With rev-vdW-DF2, we obtain for Cs2RbCoO6 (Fm-3m) a calculated band gap of 0.21 eV.
With HSE06, we obtain for L12 InPt3 (-1.6% uniaxial strain along [110]) a calculated band gap of 0.00 eV. In experiments on unstrained InPt3 (Cu3Au type, Pm-3m), the band gap is 0 eV (a metal, no gap).
With MS-B86bl, we obtain for TbTeF (P4/nmm, tetragonal) a calculated band gap of 0.00 eV.
Calculations on Ag7Ge (Fm-3m, cubic) (-0.5% biaxial strain in the (001) plane) with LDA yield a calculated band gap of 0.00 eV.